crystal & space group & system & theory & remark & result \\
\hline
CaMnO$_3$ & #63 & - & LDA+U & doubtful & orientationally averaged effective hole mass (harmonic average) 3.959 m0 \\
MgAgAs-type TiPtGe & - & shear strain of +2.4% between the [001] and [110] directions & DFT (r2SCAN) & - & orientationally averaged effective hole mass (harmonic average) 0.614 m0; strain energy 2.793 meV per atom; tangential stress 2.125 GPa \\